Task: estimate the PBEsol on rescaled r2SCAN geometries result for cleavage through a sheet of Sc on Al sites in the (01-12) plane of Al2O3 in R-3c (corundum-type structure, 2.05 Sc per nm² or 1 per 2 primitive cells of the plane, neutral cell, cut between atomic planes 1.35 Å apart, with O outermost on both sides) (remark: not checked against measurements).
Answer: W_sep(with Sc) − W_sep(pure) per Sc atom for rigid cleavage -0.78 eV, critical stress σc for rigid cleavage, estimated at the r²SCAN peak-stress opening 37.9 GPa and peak traction change Δσ_max/σ_max,0 relative to the pure crystal (estimated at the r²SCAN peak opening) -5.6 %